DFT results

Calculations on the etch step (*NH)2(*O)SiF + H2O(g) → (*NH)2SiF(OH) + *OH (H2O breaking the Si-O back bond; NH in place of two of the site's O neighbours) on α-cristobalite SiO2(101) with 4.9 single silanols per nm² (1.63 nm² cell) with transition-state theory on RPBE//r2SCAN+rVV10 (remark: r2SCAN+rVV10 missed its lab check on barriers) yield a log10 reaction rate (s⁻¹ per free site, from gas, 1 Torr, 25 °C) of -27.0, a log10 reaction rate (s⁻¹ per free site, from gas, 1 Torr, 250 °C) of -14.7, a log10 reaction rate (s⁻¹ per free site, from gas, 1 Torr, 600 °C) of -8.0, a log10 of the rate constant in s⁻¹ for reaction from the adsorbed state at 25 °C of -21.4, a log10 of the rate constant in s⁻¹ for reaction from the adsorbed state at 250 °C of -7.1 and a log10 of the rate constant in s⁻¹ for reaction from the adsorbed state at 600 °C of 0.5.
Calculations on gaseous ZrCl⁺ (triplet, cation of: zirconium monochloride) with ωB97M-V//ωB97X-D3(BJ) (remark: the singlet is spin-contaminated, so the true gap is probably about twice this) yield a singlet energy relative to the triplet (without ZPE) of 0.17 eV.
Calculations on the CClBr2 + F channel of gas-phase CFClBr2 dissociation with r2SCAN-D4//ωB97X-D3(BJ) (remark: not checked against measurements) yield a bond dissociation energy D_0 of 4.33 eV.
With LAK on r2SCAN geometries, we obtain for a Ga atom (bonded to 4 O; 3.79 Å from the defect) at interstitial H (charge -1; as H on metal; nearest metals In at 1.8 Å, In at 2.6 Å, In at 3.2 Å, In at 3.4 Å and Ga at 3.4 Å) in amorphous mixed oxide of indium, gallium and zinc in the atomic proportions 1:2:1 (remark: such values missed their lab check; a learned potential made the glass; usually not the lowest form at this charge; the sign means little, as η is near 1) a quadrupole interaction constant C_Q of the ⁷¹Ga nucleus of -6.1 MHz.